## reconstructed, unterminated β-Si3N4(0001) slab, one impact of a neutral 5 eV O atom, perpendicular incidence, aimed at a spot 0.1 Å from the uppermost Si, trajectory missing an Si 0.6 Å below the top by 0.10 Å and an N at the top by 1.66 Å, substrate temperature 0 K, depths below the highest host atom, negative above it
r²SCAN molecular dynamics results
remark: the total energy wasn't well conserved; one trajectory, not a mean
projectile KE after 1.1 fs: 5.11 eV
projectile KE after 9.1 fs: 5.27 eV
projectile KE after 16.9 fs: 5.72 eV
projectile KE after 24.5 fs: 4.68 eV
projectile KE after 28.3 fs: 0.48 eV
projectile KE after 40.3 fs: 1.62 eV